{"compound": "InSc5Y2N8", "space_group": "Cmmm, no. 65", "system": "strained +2.25% in shear between [010] and [001]", "method": "PET-OMat-S (machine-learned potential)", "energy relative to the unstrained structure [meV/atom]": 2.547, "shear stress [GPa]": 2.877}